r²SCAN+rVV10 gives one CO2 molecule in amorphous phosphosilicate with a 1:8 phosphorus-to-silicon atom ratio (represented by Si32P4O74) (at one cell's lowest site, centred 2.98 Å from the nearest atom of the undisturbed glass, closest contact C to O 2.97 Å, at rest) (remark: the glass is a bond-switching model) a net Bader charge on the molecule of -0.01 e, a r_max (longest bond in the molecule) of 1.170 Å, a Δr_max of the host atoms of 0.09 Å and an energy cost of deforming the glass of 0.02 eV.

r2SCAN gives beta-strontium disilicide (No. 141) a lattice parameter a of 4.448 Å and a c-axis lattice parameter of 13.817 Å. In experiments on it, a = 4.438, c = 13.83 Å (α-ThSi2 type, high-pressure high-temperature synthesised form, X-ray diffraction).

r²SCAN on r²SCAN+rVV10 geometries predicts that a surface Ga atom (bonded to 3 O, and to O of the adsorbate; 0.1 Å below the adsorbate-free surface's top heavy atom) beside reacted hexafluoroacetylacetone (enol) (split into C5HF6O2 (on Ga and O) and H (on O)) on clean β-Ga2O3(010) slab (coverage 0.73 per nm²) (remark: the surface is metastable, as it has a lower form; other products may be lower) has a Bader atomic charge q(Ga) in the electronic ground state of 1.93 e and a final-state Bader charge of Ga, including the core-hole charge of 2.33 e.

LDA predicts that ZrO2:In (6.25 cat%) in the monoclinic P21/c phase with compensating V_O on 1.56% of sites (clamped to the polar phase's (111) plane at +2% biaxial strain, in its own lowest orientation, one quasi-random Zr30In2O63 cell) (remark: not checked against measurements) has a shortest pseudocubic lattice parameter of 4.933 Å, a second-longest pseudocubic lattice parameter of 5.087 Å and a length of the longest pseudocubic cell edge of 5.296 Å.

HSE06-D3(BJ)//r²SCAN+rVV10 gives the etch step (*N)2(*NH)SiH + HF(g) + H2O(g) → (*N)2(*NH)SiF + H2(g) + H2O(g) (HF replacing H, with H2O as the proton's relay) on β-Si3N4(0001) (NH2: 6.0 nm⁻², NH: 6.0 nm⁻²) (1.50 nm² cell) (remark: not checked against measurements) a ΔE_ads of the co-adsorbed reactant pair (negative if favorable) of -1.23 eV, a relative energy of the separated products (separated reactants = 0) of -1.42 eV, a reaction energy ΔE_r (free reactants to adsorbed products, desorption excluded) of -1.92 eV and a total desorption energy of the two gaseous products of 0.50 eV.

ωB97M-V//ωB97X-D3(BJ) gives the gas-phase unimolecular decomposition of the AuF2 cation to AuF + F⁺ (remark: not checked against measurements; includes a large, rough spin-orbit shift) a reaction energy for dissociation at 0 K of 8.36 eV.

r²SCAN-D4//ωB97X-D3(BJ) predicts that the gas-phase dissociative ionization e⁻ + ZrPhCl3 → ZrPhCl2 + Cl⁺ + 2 e⁻ (remark: not checked against measurements) has a minimum energy thermochemically required for the reaction at 0 K of 18.15 eV.

HSE06 predicts that a Mo substitutional on Te in alpha-tellurium dioxide (No. 92) has a q_max (stable charge states) of 2 e and a lower end of the stable charge-state range of -2 e.

RPBE//rev-vdW-DF2 gives the SiHI3* → SiI3* + H* step on ruthenium/silicon-terminated CsCl-type RuSi(110) (remark: the path may rise further; it probably has a faster way to split; only an estimate, as no saddle converged; the reactant is unbound in this method, so this means little) a forward activation barrier from the adsorbed reactant of 0.18 eV.

r²SCAN-D4//ωB97X-D3(BJ) gives the gas-phase dissociative electron attachment e⁻ + GaH3(NCMe) → GaH2(NCMe)⁻ (as loosely held pieces) + H (NCMe: acetonitrile) (remark: not checked against measurements) a minimum energy thermochemically required for the reaction at 0 K of 2.34 eV.

ωB97M-V//PBE0-D3(BJ) predicts that the gas-phase reaction Sn(OEt)2 → Sn(OEt) + OEt (remark: not checked against measurements) has a bond strength as the dissociation enthalpy at T = 298 K of 337.8 kJ/mol, a free energy change ΔG for the reaction at 298 K, 1 bar of 282 kJ/mol, a free energy change ΔG for the reaction at 500 K, 1 bar of 241 kJ/mol and a free energy change ΔG for the reaction at 700 K, 1 bar of 201 kJ/mol.

CCSD(T)//ωB97X-D3(BJ) predicts that the addition channel of the gas-phase MoO2I2 + CH3OH reaction leading to MoO(CH3O)(OH)I2 (remark: not checked against measurements; its basis overbinds saddles with such heavy atoms, so the barrier is probably too low) has a ΔH‡(298 K) relative to separated reactants on the singlet surface of 72.2 kJ/mol.

r²SCAN+rVV10 gives sphalerite-type Al0.67Sc0.33N with Mg and Ti occupying 8.33% and 8.33% of the cation sublattice, respectively (stress-free, one quasi-random Al24Sc16Ti4Mg4N48 cell) an effective coordination number of Ti of 3.9, a mean bond length at Ti sites of 1.923 Å, an effective coordination number of N of 3.8 and a mean bond length at N sites of 1.965 Å.

rev-vdW-DF2//r²SCAN+rVV10 gives AlCl3 on NH2/H-terminated Si(100)-(2×1), one of each per dimer, with the NH2 groups all on one side of the dimer row (coverage 0.85 per nm², intact) (remark: not checked against measurements) an adsorption energy referenced to half a gas-phase Al2Cl6 molecule of -1.34 eV.

r²SCAN+rVV10 predicts that sphalerite-type AlN with Mg and Mo occupying 25% and 8.33% of the cation sublattice, respectively (stress-free, one quasi-random Al32Mg12Mo4N48 cell) (remark: not checked against measurements) has a lattice parameter a of 4.478 Å.

PBEsol gives Cl-segregated Cu(111)/wz-AlN(0001) coincidence interface, Al-terminated (one solute atom per 0.72 nm², matched at 13:9 surface cells, rotated by 13.9°, AlN strained by -2.2% and -2.2%) (remark: the same calculation in r2SCAN missed its lab check; an idealized interface, with no sites tried inside the AlN; the conductor would break within itself first) a ΔW_sep per solute atom (Rice-Wang), solute on the Cu fracture surface, negative for embrittlement of -1.98 eV.

RPBE//rev-vdW-DF2 gives B2 ZrZn (remark: not checked against measurements) a Gibbs energy of formation, harmonic approximation, 200 °C of -0.249 eV/atom, a Gibbs energy of formation, harmonic approximation, 300 °C of -0.244 eV/atom and a Gibbs energy of formation, harmonic approximation, 400 °C of -0.239 eV/atom.

scalar-relativistic r²SCAN gives a free pair of neutral carbon and tungsten atoms (lowest electronic state found, spin-unrestricted) (remark: spin-contaminated, so the true ground state's may differ) a net unpaired electron count at an internuclear distance of 1 Å of 2 and a net unpaired electron count at an internuclear distance of 1.1 Å of 2.

r²SCAN+rVV10 gives wurtzite Al0.67Sc0.33N with O on 6.25% of the anion sites and compensating vacancies on 2.08% of the cation sites (stress-free, one quasi-random Al31Sc16N45O3 cell, uniform polarization reversal through the layered hexagonal structure) a ½ΔP on switching, c-axis component of 106.4 μC cm⁻², a mean distance moved by the anions relative to the cations of 1.041 Å and a Z* of an anion averaged over its travel of -2.94 e.

HSE06 on r²SCAN+rVV10 geometries predicts that zincblende GaN with 4.17% Sc cation substitution (stress-free, one quasi-random Ga46Sc2N48 cell) (remark: this method missed its lab check) has a computed band-gap energy (counting any defect levels) of 3.17 eV.

rev-vdW-DF2 gives adsorbed Ta(NH2)(HF)F2 on ε-TaN(10-11) (N termination) (remark: some starts fell apart, so it may be short-lived) a minimum bond length from adsorbed-species tantalum to surface nitrogen of 1.97 Å, a shortest Ta_ads–Ta_surf distance of 2.87 Å, a minimum bond length from adsorbed-species fluorine to surface tantalum of 2.10 Å, a minimum bond length from adsorbed-species nitrogen to surface tantalum of 2.32 Å, a largest Ta-F bond length inside the adsorbate of 2.31 Å and a fluorine–hydrogen bond length in the adsorbate of 1.03 Å.

r2SCAN predicts that wurtzite AlN with 8.33% Ga and 8.33% Gd on the cation sublattice (stress-free, one quasi-random Al40Ga4Gd4N48 cell) (remark: not checked against measurements) has a lattice parameter a of 3.175 Å and a c-axis lattice parameter of 5.074 Å.

r2SCAN predicts that a Sb substitutional on Zr in baddeleyite (zirconium dioxide) (charge +1) (remark: such values missed their lab check) has an initial-state ΔBE(O 1s) w.r.t. perfect crystal (one atom at r = 2.0 Å from defect center, 3rd highest value of 3 site types at this r) of 0.56 eV, an initial-state chemical shift of the oxygen 1s binding energy with respect to the defect-free host, averaged over 3 atoms 2.0 Å from the defect centre (2nd of 3 environments at that distance in descending order of value) of 0.66 eV, an initial-state ΔE_B(O 1s), defective minus perfect crystal, for a single atom 2.0 Å from the defect centre (highest signed value of 3 site types there) of 0.77 eV, an O 1s E_B(defective) − E_B(pristine) in the initial-state picture for an atom 2.1 Å from the defect centre of 0.57 eV, an O 1s E_B(defective) − E_B(pristine) in the initial-state picture for an atom 2.6 Å from the defect centre of -0.25 eV and an oxygen 1s initial-state core-level shift (CLS) in binding energy with respect to the pristine crystal, for the one atom with the lower value among 2 inequivalent types 3.6 Å from the center of the defect of 0.14 eV.

scalar-relativistic LDA predicts that a free pair of neutral lithium and rhenium atoms (lowest electronic state found, spin-unrestricted) (remark: unlike r2SCAN's) has a net unpaired electron count at an internuclear distance of 0.9 Å of 2 and a net unpaired electron count at an internuclear distance of 1 Å of 2.